Computed values

[harmonic transition-state theory on rev-vdW-DF2] reaction Ru(acac)* + O* → Ru(CH3C(O)CHC(CH2)O)* + OH* on Ru(10-15), acac: acetylacetonate (remark: this method missed its lab check on barriers): base-10 logarithm of the per-site forward rate constant in s⁻¹ at 200 °C and unit coverages = -1.1, base-10 logarithm of the per-site forward rate constant in s⁻¹ at 300 °C and unit coverages = 1.2, base-10 logarithm of the per-site forward rate constant in s⁻¹ at 400 °C and unit coverages = 2.9, log10 of the reverse rate constant in s⁻¹ at 300 °C, per site at unit coverages = -1.3
[harmonic transition-state theory on r2SCAN+rVV10//rev-vdW-DF2] scission of surface-bound Mo(C6H6)(CO)3 into surface-bound Mo(CO)3 and C6H6 on Mo(110) predosed with O to 11.4 atoms/nm², A = 1.75 nm² (remark: the same calculation in rev-vdW-DF2 missed its lab check on clean surfaces' barriers; the layer rearranges into a higher form than its reference, and a lower one may exist; the layer has a lower arrangement that the search missed; the surface itself rearranges; only an estimate, as no saddle converged): log10 k_f(200 °C) in s⁻¹ = -15.4, log10 k_f(300 °C) in s⁻¹ = -10.3, log10 k_f(400 °C) in s⁻¹ = -6.8, log10 of the reverse rate constant in s⁻¹ at 300 °C, per site at unit coverages = -10.0
[harmonic transition-state theory on rev-vdW-DF2] reaction Ir(cod)* + O* → Ir(cyclo[CCH2CH2CHCHCH2CH2CH])* + OH* on Ir(211), cod: 1,5-cyclooctadiene (remark: this method missed its lab check on barriers): base-10 logarithm of the per-site forward rate constant in s⁻¹ at 200 °C and unit coverages = 2.0, base-10 logarithm of the per-site forward rate constant in s⁻¹ at 300 °C and unit coverages = 3.9, base-10 logarithm of the per-site forward rate constant in s⁻¹ at 400 °C and unit coverages = 5.3, log10 of the reverse rate constant in s⁻¹ at 300 °C, per site at unit coverages = 1.3
[harmonic transition-state theory on RPBE//rev-vdW-DF2] Br* + SiH4* → HBr* + SiH3* on Si-terminated C54-structured TiSi2(111) (remark: a pose with a barely broken bond is lower): base-10 logarithm of the per-site forward rate constant in s⁻¹ at 200 °C and unit coverages = -0.9, base-10 logarithm of the per-site forward rate constant in s⁻¹ at 300 °C and unit coverages = 1.0, base-10 logarithm of the per-site forward rate constant in s⁻¹ at 400 °C and unit coverages = 2.4
[harmonic transition-state theory on optB88-vdW//rev-vdW-DF2] reaction Rh(acac)(cod)* → Rh(cyclo[CH2CH2CHCHCH2CHCHCH])(acac)* + H* on Rh(111) precovered with 2.5 CH3 per nm², 1.57 nm² cell, acac: acetylacetonate, cod: 1,5-cyclooctadiene (remark: the same calculation in rev-vdW-DF2 missed its lab check on clean surfaces' barriers; the layer rearranges into a higher form than its reference, and a lower one may exist; the search may have missed a lower arrangement of the layer; may be too fast, as any rise to the separated fragments isn't counted): log10 k_f(200 °C) in s⁻¹ = 3.3, log10 k_f(300 °C) in s⁻¹ = 4.9, log10 k_f(400 °C) in s⁻¹ = 6.1
[harmonic transition-state theory on RPBE//rev-vdW-DF2] reaction Mo(N(CH3)2)(NH2)* → Mo(HN(CH3)2)(NH)* on Mo/N-terminated β-Mo2N(001): log10 k_f(200 °C) in s⁻¹ = -1.9, log10 k_f(300 °C) in s⁻¹ = 0.9, log10 k_f(400 °C) in s⁻¹ = 2.9, log10(k_rev/s⁻¹) at 300 °C = 5.4